- CuNiAc2(1 1 1) (space group Fm-3m), no spin: r2SCAN surface energy per unit area 0.84 J/m2
- SnIrLa(11-20) (space group P-62m): PBE surface energy per unit area 1.04 J/m2